First-principles data

| Crystal | Space group | Case | Theory | Elastic strain energy [meV atom⁻¹] | Mean in-plane stress σ∥ (positive = tensile) [GPa] |
|---|---|---|---|---|---|
| CrCo3 | I4/mmm | +0.5% biaxial strain in the (001) plane | SevenNet-0 (machine-learned potential) | 0.175 | 0.517 |